Formula & Symmetry & Theory & Remark & ΔH_mix relative to Ti2WCo (P4/mmm) and Ti2WNi (P4/mmm) [meV atom⁻¹] \\
\hline
Ti6W3Co2Ni & Cmmm & DFT (LDA) & doubtful: it includes the strain energy of another functional's geometry & -8.568 \\